Simulation summary

Formula	System	Functional	Remark	Calculated mean energy of the third-lowest minority-spin impurity band in the gap (above the valence band edge) [eV]	Calculated bottom of the third-lowest minority-spin impurity band in the gap (above the valence band edge) [eV]	Calculated top of the third-lowest minority-spin impurity band in the gap (above the valence band edge) [eV]	Filling of the third-lowest minority-spin impurity band in the gap [%]	Share on Tl of the third-lowest minority-spin impurity band in the gap [%]	Share on Tl's neighbors of the third-lowest minority-spin impurity band in the gap [%]
4H-SiC (P63mc) doped with thallium to 1.3×10²¹ cm⁻³ (2.78% of the carbon sites)	periodically repeated neutral dopants, h site coordinated by 4 Si, r2SCAN lattice constants of the pristine host, site symmetry 3m, no SOC	LAK on r2SCAN geometries	not checked against measurements; another form is close in energy, and other methods may prefer it	2.35	1.96	2.64	22	30	26